{"compound": "reaction Al(dmap)(CH3)2* → Al(dmap)(CH3)* + CH3* on Cu(111)", "system": "dmap: 1-dimethylamino-2-propoxide", "method": "RPBE//rev-vdW-DF2", "remark": "this method puts whole depositions too far uphill", "Δ_rE for separately adsorbed species [eV]": 0.33}
{"compound": "Si(CH₃)₃(OH)(a) → Si(CH₃)₂(OH)(a) + CH₃(a) on the molybdenum (110) surface", "method": "r²SCAN+rVV10//rev-vdW-DF2", "remark": "not checked against measurements", "Δ_rE for separately adsorbed species [eV]": -1.10}
{"compound": "the reaction NH3* + Cl* → NH2* + HCl* on Al/Rh-terminated RhAl(110)", "method": "rev-vdW-DF2", "remark": "not checked against measurements", "Δ_rE for separately adsorbed species [eV]": 1.39}
{"compound": "a-SiO₂ with a surface OH coverage of 4.1 per nm²", "system": "reaction [CH3O3S]* + HfCp(NMe2)3 → NMe2* + [CH3O3S]Hf(C5H5)(NMe2)2 (HfCp(NMe2)3 = (cyclopentadienyl)tris(dimethylamido)hafnium) at a full inhibitor layer of methanesulfonic acid (bound by MeSO3H + OH* → CH3SO3* + H2O; 3.4 per nm²), 1.45 nm² cell", "method": "optB88-vdW//r²SCAN+rVV10", "remark": "not checked against measurements; one patch of a glass that a learned potential made; the slab has a lower form", "reaction energy from the separated reactants to the adsorbed products [eV]": -1.67, "ΔE_rxn (separated reactants → separated products) [eV]": -0.47}
{"compound": "reaction dmap* → CH3N(CH3)CH2CH(CH2)O* + H* on Al-terminated θ-CuAl2(001)", "system": "dmap: 1-dimethylamino-2-propoxide", "method": "r²SCAN+rVV10//rev-vdW-DF2", "remark": "not checked against measurements; the surface itself rearranges", "Δ_rE for separately adsorbed species [eV]": 0.37}
{"compound": "otherwise clean Si(001)-2×1", "system": "reaction BH* → B* + H* (decomposition of an adsorbed fragment; the group's H moves to a surface Si atom that is two bonds from its site) bridging the two atoms of one dimer (Si and Si), 2.36 nm² cell", "method": "r²SCAN+rVV10", "remark": "not checked against measurements", "energy of reaction [eV]": 0.67}
{"compound": "(10-10) surface of AlN with one NH₂ bonded to each outermost aluminum atom and one H to each outermost nitrogen atom", "system": "etch step *Al + *NH2 + HBr(g) → *Al-Br + NH3(g) (HBr turning NH2 into NH3), 0.93 nm² cell", "method": "rev-vdW-DF2//r²SCAN+rVV10", "remark": "not checked against measurements", "ΔE (separated reactants → separated products) [eV]": -0.81, "reaction energy from separated reactants to separated products at the most favorable site found [eV]": -0.92}
{"compound": "ligand dissociation over Si-terminated NiSi₂(111) (*Ni(CH₃C(O)CHC(CH₂)O) → *Ni + *CH₃C(O)CHC(CH₂)O)", "method": "optB88-vdW//rev-vdW-DF2", "remark": "this method puts whole depositions too far uphill", "Δ_rE for separately adsorbed species [eV]": 0.18}
{"compound": "otherwise H-covered Ge(001)-2×1, with its top layer of Si", "system": "reaction Cl* + H* → HCl(g) (recombinative desorption) at neighbouring atoms of two dimers in one row (Si-Cl and Si-H), 2.56 nm² cell", "method": "HSE06-D3(BJ)//r²SCAN+rVV10 with a ωB97M-V cluster correction", "remark": "not checked against measurements; a state with two lone dangling bonds may have a lower, spin-polarized form", "reaction energy to the adsorbed products, before desorption [eV]": 3.19}
{"compound": "bare amorphous HfO2", "system": "reaction [C2H6N]* + HfCl4 → Cl* + [C2H6N]HfCl3* at a full inhibitor layer of (dimethylamino)trimethylsilane (bound by SiMe3(NMe2) → SiC3H9* + C2H6N*; 0.8 per nm²), 1.19 nm² cell", "method": "ωB97M-V//r²SCAN+rVV10", "remark": "not checked against measurements; one patch of a glass that a learned potential made; other bonds change too", "ΔE_rxn (separated reactants → separated products) [eV]": -0.29}
{"compound": "surface step CoCl* + H* → Co* + HCl* on the Co/Si-terminated CoSi(100) surface", "method": "optB88-vdW//rev-vdW-DF2", "remark": "this method puts whole depositions too far uphill", "Δ_rE for separately adsorbed species [eV]": 1.72}
{"compound": "bare Ru(0001)", "system": "reaction [C5H7O2]* + HfCp2Cl2 → Cl* + [C5H7O2]Hf(C5H5)2Cl* (HfCp2Cl2 = dichlorobis(cyclopentadienyl)hafnium) at a full inhibitor layer of acetylacetone (enol) (bound by Hacac → C5H7O2* + ½ H2; 2.5 per nm²), 1.57 nm² cell", "method": "r²SCAN+rVV10", "remark": "not checked against measurements", "reaction energy from the separated reactants to the adsorbed products [eV]": -1.28}